Computed values

triclinic Cd2Zn3Hg3S6Se2 (P1)
functional: PBEsol+D3
remark: doubtful: it includes the strain energy of another functional's geometry
mixing energy relative to CdZn3S3Se and CdHg3S3Se in the Cm structure: 0.244 meV per atom